Calculated properties

PBEsol+D3(BJ) predicts that a neutral V_{Sb} center in HSbS2 in #2 (32-atom cell, from the pure elements) (remark: doubtful: it includes the strain energy of another functional's geometry) has a formation energy E_f of 3.19 eV.
DFT-HSE06 predicts that a neutral V_{C} center (next to 6 Nb) in TiNbCSn in #164 (32-atom cell, from the pure elements) (remark: doubtful: it includes the strain energy of another functional's geometry) has a formation energy E_f of 2.22 eV.
OFR2 gives a neutral H_{i} center in MoGa3 in #136 (32-atom cell, Ga-rich) (remark: doubtful: it includes the strain energy of another functional's geometry) a formation energy E_f of 0.12 eV.
DFT-r2SCAN gives a neutral V_{Se} center (site 2 of 3) in ordered Sn0.4Ge0.6S0.4Se0.6 in #8 (30-atom cell, from the pure elements) (remark: doubtful: it includes the strain energy of another functional's geometry) a formation energy E_f of 2.20 eV.
DFT-PBEsol predicts that a neutral Se_{Hg} center in ordered Cd0.5Hg0.5Se0.25Te0.75 in #38 (32-atom cell, from the pure elements) has a formation energy E_f of 1.40 eV.
DFT-HSE06 predicts that a neutral Na vacancy in NaAg3HfS4 in P-43m (36-atom cell, from the pure elements) (remark: doubtful: it includes the strain energy of another functional's geometry) has a formation energy E_f of 3.34 eV.
DFT-PBEsol predicts that a neutral V_{O} center (site 4 of 8) in Mg3Ga2GeO8 in #8 (28-atom cell, from the pure elements) has a formation energy E_f of 5.60 eV.
DFT-PBEsol gives a neutral Ti_{Sr} center (site 1 of 2) in Sr3Ti2SnO9 in #164 (30-atom cell, from the pure elements) (remark: doubtful: the cell's symmetry or starting geometry may have kept it from a lower structure) a formation energy E_f of 4.59 eV.
r²SCAN+D3(BJ) predicts that a neutral F_{i} center in HfTiSnS6 in #8 (27-atom cell, from the pure elements) has a formation energy E_f of -1.89 eV.
DFT-PBEsol gives a neutral As_{Sb} center (site 4 of 4) in GaAl5As2Sb4 in #156 (48-atom cell, from the pure elements) a formation energy E_f of -0.59 eV.
DFT-r2SCAN predicts that a neutral Li_{i} center in Ca4Ti4O11 in #6 (38-atom cell, from the pure elements) (remark: doubtful: it includes the strain energy of another functional's geometry) has a formation energy E_f of 1.07 eV.
DFT-PBEsol gives a neutral V_{In} center (next to 3 As and 1 Sb) in In2Al5As4Sb3 in #8 (42-atom cell, from the pure elements) (remark: doubtful) a formation energy E_f of 0.94 eV.
DFT-r2SCAN predicts that a neutral Y_{Te} center in Y6RhTe2 in #157 (27-atom cell, from the pure elements) has a formation energy E_f of 3.96 eV.
PET-MAD-S 1.6 (machine-learned potential) gives a neutral V_{C} center in YPt2B2C in #139 (30-atom cell, from the pure elements) a formation energy E_f of 1.81 eV.
DFT-HSE06 gives a neutral Co vacancy in orthorhombic La2CoO4 in Cmce (28-atom cell, from the pure elements) (remark: doubtful: it includes the strain energy of another functional's geometry) a formation energy E_f of 1.87 eV.
WC gives a neutral Zn-on-Mo antisite in MoPd6Zn in P4/mmm (32-atom cell, from the pure elements) (remark: doubtful: it includes the strain energy of another functional's geometry) a formation energy E_f of -1.15 eV.